DFT results

alpha-Al2O3 in R-3c, Ca on Al's site next to Ge on Al's site, charge +1, spin 1/2, about C1 symmetry, nucleus: Ge with 6 O at 1.88 to 1.92 Å, part of the defect, 5.3 Å from the atom with the most spin
functional: HSE06 hybrid DFT
remark: the isotropic part lacks core polarization
isotropic ⁷³Ge hyperfine coupling a: 0.12 MHz
axial ⁷³Ge hyperfine coupling b (A∥ = a + 2b): -0.03 MHz

diamond-cubic Ge in No. 227, sulfur–vacancy pair, at the measured lattice, charge -1, spin 1/2, about Cs symmetry, nucleus: Ge with 3 Ge at 2.48 to 2.53 Å, with the most spin, mean of 2 alike
functional: PBEsol on HSE06 geometries
remark: probably depends on the cell's size; sensitive to the k-mesh; the isotropic part lacks core polarization
isotropic ⁷³Ge hyperfine coupling a: -126 MHz
axial ⁷³Ge hyperfine coupling b (A∥ = a + 2b): -4.22 MHz

rutile GeO2 in P42/mnm, As on Ge's site next to N on O's site, charge +1, spin 1/2, about Cs symmetry, nucleus: Ge with 5 O at 1.86 to 1.88 Å and 1 N at 1.97 Å, 1.97 Å from the atom with the most spin
functional: DD-PBE0 on HSE06 geometries
remark: the isotropic part lacks core polarization
isotropic ⁷³Ge hyperfine coupling a: 11.4 MHz
axial ⁷³Ge hyperfine coupling b (A∥ = a + 2b): 0.40 MHz

wurtzite AlN, silicon atom occupying an aluminum lattice site adjacent to a germanium atom occupying an aluminum lattice site, charge +1, spin 1/2, about Cs symmetry, nucleus: Ge with 4 N at 1.93 to 2.24 Å, part of the defect and with the most spin
functional: HSE06 hybrid DFT
remark: this charge is never the stable one; the isotropic part lacks core polarization
isotropic ⁷³Ge hyperfine coupling a: -719 MHz
axial ⁷³Ge hyperfine coupling b (A∥ = a + 2b): -9.03 MHz